crystal; symmetry; system; theory; remark; result
Hf2InN; P63/mmc; +3% biaxial strain in the (11-20) plane; HSE06; without LO-TO splitting; highest phonon wavenumber at q = 0 (without LO–TO splitting) 541 cm⁻¹
orthorhombic TaZr2Mn; Immm; on the lattice of TaNb2Mn; PBEsol; -; "density of electronic states g(E) within roughly 0.2 eV on either side of the Fermi level 0.954 states/eV per atom; average Fermi velocity 3.687 10⁵ m/s"
tetragonal Ba4H4At3I; I4mm; -; DD-r2SCANH; -; calculated lowest direct band-gap energy E_dir 4.383 eV
hexagonal Sc3AlO; P63/mmc; -; r2SCAN; -; density of electronic states g(E) within roughly 0.2 eV on either side of the Fermi level 0.982 states/eV per atom
MgCdSeS; Pmm2; -2.25% biaxial strain in the (001) plane, other dimensions held; HSE06; -; softest optical mode frequency at q = 0 (negative if unstable) 39.02 cm⁻¹
orthorhombic Mg2Cd2HgTe5; Imm2; -; PBEsol+D3; -; calculated lowest direct band-gap energy E_dir 0.927 eV
tetragonal NbNi6Ga; P4/mmm; -; HSE06; doubtful: it includes the strain energy of another functional's geometry; E_f -0.28 eV atom⁻¹
tetragonal Zn2STe; P-4m2; -; HSE06; -; softest optical mode frequency at q = 0 (negative if unstable) 71.64 cm⁻¹
monoclinic ScInAl2N4; P2/m; +2% biaxial strain in the (001) plane; HSE06; -; calculated energy gap 3.09 eV
tetragonal Li2CdSiSe4; I-4; -; PBEsol; -; calculated lowest direct band-gap energy E_dir 2.473 eV
monoclinic BiIn2SbTe6; Pm; -3% biaxial strain in the (001) plane; r2SCAN+D3(BJ); -; average volume per atom 31.7 A^3/atom
trigonal RhCu2Al2; P3m1; -; r2SCAN; -; calculated energy gap 0.00 eV
Cs2Ga2BrCl5; P1; -1% biaxial strain in the (001) plane; PBEsol; -; "longest Cs bond length in the first coordination shell 3.826 Å; lattice strain perpendicular to the (001) planes 0.095 %"
hexagonal LaSH; P63/mmc; -; r2SCAN; without LO-TO splitting; highest phonon wavenumber at q = 0 (without LO–TO splitting) 1057 cm⁻¹
CuAgGaBO4; I-4; -; r2SCAN; -; "density of electronic states g(E) within roughly 0.4 eV on either side of the Fermi level 0.414 states/eV per atom; highest zone-center phonon frequency of the computed cell 862.7 cm⁻¹"
CaAg2S2; P-3m1; -; PBEsol; -; "hole conductivity effective mass (directional harmonic mean) 0.359 m₀; G_Hill 30.36 GPa; E_Hill 79.72 GPa; elastic stiffness coefficient c11 114.2 GPa; elastic stiffness coefficient c12 55.07 GPa"
PNO; I212121; -; HSE06; -; calculated energy gap 6.79 eV
rhombohedral LaAlPAs; R3m; -; r2SCAN; doubtful; hole conductivity effective mass (directional harmonic mean) 1.059 m₀
rhombohedral InAl4As4Sb; R3m; -; LDA; -; E_f -0.36 eV atom⁻¹
tetragonal Cu4As; I4/m; -2.4% uniaxial strain along [110]; PET-OMAD-S (machine-learned potential); -; average volume per atom 12.3 A^3/atom
cubic antiperovskite Ca3SnO; -; +1.5% biaxial strain in the (111) plane; PBEsol; -; "strain energy 4.348 meV/atom; average in-plane stress (tensile positive) 2.079 GPa"
Pb3Sn3S2Se4; P-3m1; +1.5% uniaxial strain along [1-100]; r2SCAN; -; "strain energy 1.196 meV/atom; uniaxial tensile stress (negative in compression) 0.932 GPa"
trigonal In2Ga2STe3; P3m1; -; HISS; -; calculated energy gap 1.23 eV
Na2TlPSe4; I-42m; at 2 GPa; HSE12s; -; calculated lowest direct band-gap energy E_dir 2.814 eV